DFT results

| formula | symmetry | method | result |
|---|---|---|---|
| Ag3PaF8 | I4/mmm | r²SCAN | valence-band hole effective mass within the ab plane 10 mₑ; hole effective mass along c 17 mₑ |
| ZnFeO3 | No. 2 | r²SCAN+U | m*h (17° off [1−1−1]) 2.3 mₑ; m*h (16° off [110]) 6.1 mₑ; m*h (23° off [01−1]) 7.5 mₑ |